With r2SCAN, we obtain for Al4 Ba1 Pd2 Y1 (Amm2) a ρλ along the worst axis of 27.5 ×10⁻¹⁶ Ω m².

With HSE06, we obtain for Rb2NaYbF6 (R-3) a theoretical min. direct gap of 6.80 eV.

Calculations on Ru2 V1 Zr1 (Fm-3m) with r2SCAN yield a nearest-neighbour V–Ru distance of 2.72 Å and a nearest-neighbour Zr–Ru distance of 2.72 Å.

Calculations on Ge1 Pt9 Ti2 (P4/mmm) with r2SCAN yield a real part of the dielectric function at 633 nm of 20 and an absorptive part ε2 of the complex permittivity for 633 nm light of 37.

With r2SCAN, we obtain for As1 Ti1 Y1 (I4/mmm) a number of electrons in occupied 4d states per Y atom of 2.3, an occupied Y 4d band center relative to the Fermi level of -2.03 eV, a number of electrons in occupied 3d states per Ti atom of 2.9, an occupied Ti 3d band center relative to the Fermi level of -1.35 eV, a number of electrons in occupied 4s states per As atom of 1.5 and an occupied As 4s band center relative to the Fermi level of -11.51 eV.

Calculations on K2 Te6 U1 Zr2 (C2/m) with r2SCAN+rVV10 yield a principal EFG component Vzz at the K site of -1.05 ×10²¹ V/m², an EFG asymmetry parameter η at the K site of 0.24, a K quadrupolar coupling constant CQ (absolute value) of 1.53 MHz, a highest zero-field quadrupole resonance frequency of the K nuclei of 0.772 MHz, a principal EFG component Vzz at the Zr site of -2.59 ×10²¹ V/m² and an EFG asymmetry parameter η at the Zr site of 0.00.

Calculations on Sr2Au3Zn (Fmmm) with r2SCAN yield a plasma frequency ωp of 5.00 eV, a root-mean-square Fermi velocity of 6.99 ×10⁵ m/s, a bulk resistivity × electron mean free path of 15.0 ×10⁻¹⁶ Ω m², a min. plasma freq. of 4.08 eV, a largest principal value of ωp of 5.42 eV and a ρλ along the most favorable axis of 13.0 ×10⁻¹⁶ Ω m².

Calculations on Cs2PbZn2S4 (C2/m) with r2SCAN+rVV10 yield a theoretical Eg^dir (with SOC) of 1.93 eV.

With r2SCAN with spin–orbit coupling, we obtain for Mg1 S2 Zn1 (I-42d) a spin-orbit split-off energy of 0.066 eV, a spin splitting of the valence band of 0.00 meV and a CB spin splitting of 0.00 meV.

With r2SCAN+U+rVV10, we obtain for Ag1 Cl6 Mn1 Y1 (P-31c) an energy above the convex hull of 15 meV per atom and a density of 3.47 g/cm³.

Calculations on Cr2 Mo1 Pd9 (P4/mmm) with r2SCAN yield an average Bader volume of Mo of 13.3 Å3, an average Bader volume of Cr of 11.0 Å3 and an average Bader volume of Pd of 15.9 Å3.

With r2SCAN, we obtain for Cs2 Nb2 O7 Sr1 (C2/m) an energy above the convex hull of 0.0 meV per atom, a cohesive energy of the solid of 5.83 eV/atom and a density of 5.54 g/cm³.